At the DFT (PBEsol) level, a substitutional I impurity at the Cl site in AgAuBr4Cl2Cs2 (space group I4/mmm, tetragonal) (1 in 8) shows a substitution energy of 0.49 eV. At the PET-OMat-S (machine-learned potential) level, Ti substituting for Ta in D022 TaPd3 (space group I4/mmm) (1 in 9) shows a substitution energy of -0.69 eV. At the r2SCAN meta-GGA level, a substitutional Mn impurity at the vanadium site in C15 Laves phase TaV2 (1 in 16) shows a substitution energy of -0.75 eV. At the SevenNet-0+D3(BJ) (machine-learned potential) level, a substitutional Ge impurity at the Al site in a sheet of Al2MgSe4 (1 in 8) shows a substitution energy of 1.74 eV. At the MACE-MPA-0+D3(BJ) (machine-learned potential) level, Au substituting for Cd in wurtzite-stannite Cu2CdGeS4 (space group Pmn21) (1 in 4) shows a substitution energy of 1.46 eV. At the mBEEF level, Pb substituting for Ga in Hf5Ga (space group Cmmm) (1 in 6) (remark: doubtful: it includes the strain energy of another functional's geometry) shows a substitution energy of 0.71 eV. At the vdW-DF-cx level, a substitutional Mg impurity at the Zn site in Ba2Si3Zn (space group Fmmm, orthorhombic) (1 in 4) (remark: doubtful: it includes the strain energy of another functional's geometry) shows a substitution energy of 0.42 eV. According to BEEF-vdW, a substitutional Bi impurity at the Te site (site 2 of 2) in ordered GeS0.125Se0.625Te0.25 (space group Pm, monoclinic) (1 in 4) has a substitution energy of 1.46 eV. At the DFT (PBEsol) level, a substitutional In impurity at the Ag site (10-fold site) in Ag8Ga4Sr (space group P-1, triclinic) (1 in 16) shows a substitution energy of 0.27 eV. At the HSE06 hybrid DFT level, a substitutional Hf impurity at the Zr site in C6Ti3VZr2 (space group P4/mmm, tetragonal) (1 in 8) shows a substitution energy of -0.23 eV. According to SevenNet-0 (machine-learned potential), a substitutional Ag impurity at the Pd site (6-fold site) in AlLuPd (space group P31m, trigonal) (1 in 9) has a substitution energy of 1.61 eV. According to r2SCAN meta-GGA, a substitutional Ni impurity at the Au site in As2AuCs5 (space group R-3m, rhombohedral) (1 in 4) (remark: doubtful: the run may have ended in a false, metastable or unconverged electronic or spin state) has a substitution energy of 1.52 eV. According to rMS-RPBEl, Mn substituting for In in wolframite-type InVO4 (space group P2/c) (1 in 4) (remark: doubtful: it includes the strain energy of another functional's geometry) has a substitution energy of -0.25 eV. According to DFT (PBEsol), a substitutional Hf impurity at the Nb site in C4CrNbTa2 (space group R3m, rhombohedral) (1 in 4) has a substitution energy of -0.76 eV. According to DFT-LDA, a substitutional B impurity at the Si site (site 1 of 6) in ordered Sn0.5Si3Ge1.5C2 (space group P1, triclinic) (1 in 18) (remark: doubtful: it includes the strain energy of another functional's geometry) has a substitution energy of 1.45 eV. At the DFT (PBEsol) level, a substitutional Ir impurity at the Co site in CoF6Tl (space group R-3, rhombohedral) (1 in 4) shows a substitution energy of 1.00 eV.